Computed values

HgCdTe2(001) [zincblende (100)] on CdTe(100) by r2SCAN+rVV10 with HSE06 band edges -> E_v(film) - E_v(substrate) 0.205 eV, E_c(film) - E_c(substrate) -0.654 eV
AlP/Al0.1875Ga0.8125As0.125P0.875 heterojunction on GaAs(001) by HSE06 + spin-orbit coupling -> E_c(second layer) - E_c(first layer) 0.363 eV, E_v(first layer) - E_v(second layer) -0.556 eV, calculated energy gap of the first layer 1.89 eV, calculated energy gap of the second layer 1.69 eV
P-4m2 AlInP2(100) [zincblende (110)] on P-3m1 SrMg2As2(0001) by r2SCAN+rVV10 -> work of separation W_sep 0.906 J/m², closest atomic contact across the interface 2.47 angstrom, interfacial dipole 1.24 eV
R-3c Ti2O3(0001) on Fm-3m Cu(111) by r2SCAN+rVV10 -> work of separation W_sep 2.16 J/m², closest atomic contact across the interface 2.55 angstrom, ΔΦ (film relative to the substrate) -1.41 eV